Simulation summary

Task: estimate the HSE06 ΔSCF on r2SCAN+rVV10 geometries result for a C atom (bonded to 2 C and N) of intact adsorbed aniline on dried a-SiO₂ slab with a free OH coverage of 1.4 nm⁻² and strained Si exposed at the surface (coverage 0.69 × 10¹⁴ cm⁻²) (remark: not checked against measurements; one small patch, and a learned potential made the glass; the surface is metastable, as it has a lower form).
Answer: C 1s core-electron binding energy shift (ΔCEBE) relative to C bonded to N and 2 C in an isolated aniline molecule 0.78 eV

Task: estimate the r2SCAN ΔSCF on r2SCAN+rVV10 geometries result for a C atom (bonded to 3 H and In, and to Hf of the surface) of intact adsorbed InMe3 on hydroxylated monoclinic HfO₂ (1̄11) facet with 2.3 terminal OH and 2.3 μ-OH groups per nm² (coverage 0.76 × 10¹⁴ cm⁻²) (remark: not checked against measurements).
Answer: ΔE_B(C 1s) relative to gas-phase TMIn (C bound to 3 H and In) -0.90 eV, initial-state part of the C 1s shift (relative to C bonded to 3 H and In in gaseous InMe3) 0.47 eV and final-state (screening) part of the C 1s shift (relative to C bonded to 3 H and In in gaseous InMe3) -1.37 eV

Task: estimate the RPBE ΔSCF on r2SCAN+rVV10 geometries result for a C atom (bonded to H and 2 C; one of 2 alike) of intact adsorbed MgCp2 on Mo(110) (clean surface) (coverage 0.89 × 10¹⁴ cm⁻²) (remark: not checked against measurements; partly dissociated, with a bond stretched by over 18%).
Answer: core-level C 1s binding-energy shift (relative to C bonded to H, 2 C and Mg in gaseous MgCp2, after adding the adsorbate-free surface's work function) -1.19 eV

Task: estimate the PBEsol ΔSCF on r2SCAN+rVV10 geometries result for a C atom (in C2H5; bonded to 3 H and C) of reacted AlEt3 (split into C4H10Al (on Ge) and C2H5 (on Si)) on clean Si₀.₅Ge₀.₅(100)-p(2×2) with buckled dimers (coverage 0.82 × 10¹⁴ cm⁻²) (remark: not checked against measurements; one random arrangement of the alloy; other products may be lower).
Answer: shift in carbon 1s binding energy from that of carbon bonded to 3 H and one C in the gas-phase AlEt3 monomer -1.05 eV

Q: What does PBEsol ΔSCF on r2SCAN+rVV10 geometries give for a C atom (in C5H7O; bonded to 3 H and C; one of 2 alike) of reacted acetylacetone (enol) (split into C5H7O (on Si) and OH (on Si)) on bare Si(100) in the p(2×2) buckled-dimer reconstruction (coverage 0.85 × 10¹⁴ cm⁻²) (remark: not checked against measurements; other products may be lower; less sure, as electrons probably drifted into a level that the hole pulls down)?
A: The ΔE_B(C 1s) relative to C bound to 3 H and C (non-H neighbor at 1.49 Å) in the free Hacac molecule is -1.19 eV.

Q: What does PBEsol ΔSCF on r2SCAN+rVV10 geometries give for a C atom (bonded to H and 2 C) of intact adsorbed acetylacetone (enol) on bare AlN(10-10) (coverage 1.08 per nm²) (remark: not checked against measurements; at best metastable, as a reacted form is lower)?
A: The C 1s binding energy shift relative to C bonded to H and 2 C in gas-phase acetylacetone is -1.25 eV.

Task: estimate the HSE06 ΔSCF on r2SCAN geometries result for F_{O}-C_{Al} in alpha-alumina (charge 0, atom: C with 3 O at 1.49 to 1.52 Å and 1 Al at 2.11 Å, part of the defect) (remark: such values missed their lab check).
Answer: C 1s binding energy minus that of carbon substituting for aluminum in charge state +1 -4.55 eV

Task: estimate the r2SCAN ΔSCF on r2SCAN+rVV10 geometries result for a C atom (bonded to H and 2 C; C-C 1.36 to 1.47 Å; one of 2 alike) of intact adsorbed MgCp2 on Ir(111) with one fcc-bound O atom per four top-layer Ir atoms (2×2 periodicity) (coverage 0.98 × 10¹⁴ cm⁻²) (remark: not checked against measurements; partly dissociated, with a bond stretched by over 18%).
Answer: core-level C 1s binding-energy shift (relative to C bonded to H, 2 C and Mg in gaseous MgCp2, after adding the adsorbate-free surface's work function) -0.83 eV, initial-state part of the C 1s shift (relative to C bonded to H, 2 C and Mg in gaseous MgCp2, after adding the adsorbate-free surface's work function) 1.57 eV and final-state (screening) part of the C 1s shift (relative to C bonded to H, 2 C and Mg in gaseous MgCp2, after adding the adsorbate-free surface's work function) -2.40 eV

Q: What does r2SCAN ΔSCF on r2SCAN+rVV10 geometries give for a C atom (in C8H13Pt; bonded to H and 2 C) of reacted Pt(MeCp)Me3 (split into C8H13Pt (on W) and CH3 (on W)) on W(110) (clean surface) (coverage 0.88 × 10¹⁴ cm⁻²) (remark: not checked against measurements; other products may be lower)?
A: The core-level C 1s binding-energy shift (relative to C bonded to H, 2 C and Pt in gaseous Pt(MeCp)Me3, 1.41, 1.43 and 2.33 Å from its heavy neighbours, after adding the adsorbate-free surface's work function) is -1.67 eV, the initial-state part of the C 1s shift (relative to C bonded to H, 2 C and Pt in gaseous Pt(MeCp)Me3, 1.41, 1.43 and 2.33 Å from its heavy neighbours, after adding the adsorbate-free surface's work function) is 1.35 eV and the final-state (screening) part of the C 1s shift (relative to C bonded to H, 2 C and Pt in gaseous Pt(MeCp)Me3, 1.41, 1.43 and 2.33 Å from its heavy neighbours, after adding the adsorbate-free surface's work function) is -3.02 eV.

Q: What does PBEsol ΔSCF on r2SCAN+rVV10 geometries give for a C atom (in C7H6O; bonded to H and 2 C; one of 5 alike) of reacted benzaldehyde (inserted into a surface Si-N bond) on amorphous Si3N4 with 4.3 NH2 and 4.3 NH per nm² (coverage 0.86 per nm²) (remark: not checked against measurements; one small patch, and a learned potential made the glass; the surface is metastable, as it has a lower form; other products may be lower)?
A: The core-level C 1s binding-energy shift (relative to C bonded to H and 2 C in gaseous benzaldehyde, 1.38 and 1.39 Å from its heavy neighbours) is -1.24 eV.

Q: What does r2SCAN ΔSCF on r2SCAN+rVV10 geometries give for a C atom (bonded to N and 3 C) of intact adsorbed tBuNH2 on bare Ru(0001) (coverage 0.99 per nm²) (remark: not checked against measurements)?
A: The core-level C 1s binding-energy shift (relative to C bonded to N and 3 C in gaseous tBuNH2, after adding the adsorbate-free surface's work function) is -0.03 eV, the initial-state part of the C 1s shift (relative to C bonded to N and 3 C in gaseous tBuNH2, after adding the adsorbate-free surface's work function) is 2.03 eV and the final-state (screening) part of the C 1s shift (relative to C bonded to N and 3 C in gaseous tBuNH2, after adding the adsorbate-free surface's work function) is -2.06 eV.

Task: estimate the PBEsol ΔSCF on r2SCAN+rVV10 geometries result for a C atom (in C5H7O2; bonded to H and 2 C) of reacted acetylacetone (enol) (split into C5H7O2 (on Zr) and H (on O)) on bare monoclinic ZrO2(-111) (coverage 0.75 per nm²) (remark: not checked against measurements; other products may be lower).
Answer: C 1s binding energy shift relative to C bonded to H and 2 C in gas-phase acetylacetone -0.78 eV